Calculations on a Si vacancy near the interface of nitrided SiO2 on the polar faces of 4H-SiC (1.3 Å into the 4H-SiC from interface 2, the C face, (000-1), of 4H-SiC against nitrided SiO2, at a site bonded to 2 C + 2 N) with HISS (remark: one site in one model; includes a wider rearrangement of the stack; the same calculation in HSE06 missed its lab check) yield a defect level (0/-1) above EV of 4H-SiC of 2.45 eV, a defect level (-1/-2) above EV of 4H-SiC of 3.47 eV and a defect level (-2/-3) above EV of 4H-SiC of 3.67 eV.